| Formula | Symmetry | Functional | Remark | Energy relative to the composition-weighted average of InAl2As2P and InGa2As2P in their P3m1 forms [meV per atom] |
|---|---|---|---|---|
| InAlGaAs2P | Cm, No. 8 | DFT-LDA | doubtful: it includes the strain energy of another functional's geometry | 1.865 |